HSE06 on r2SCAN geometries predicts that an O atom (bonded to 2 In and 3 Zn; 3.38 Å from the defect) at an O vacancy (charge 0; the missing O was bonded to 2 In and 1 Zn; nearest metals Zn at 1.7 Å, In at 1.7 Å, In at 2.1 Å, In at 3.2 Å and In at 3.4 Å) in a-InZnO (In:Zn = 1:1) (remark: such values missed their lab check; a learned potential made the glass; the sign means little, as η is near 1) has a ¹⁷O NMR quadrupolar coupling parameter C_Q of 1.86 MHz.